Simulation summary

compound & symmetry & functional & refractive index (589 nm, 36° from c) & refractive index at 589 nm in a direction 22° from the b axis & 589 nm refractive index along an indicatrix axis inclined at 30° to a \\
\hline
Fe$_{15}$O$_{16}$ & P1, No. 1 & r²SCAN+U shifted to the HSE06 gap & 1.80 & 2.14 & 2.40 \\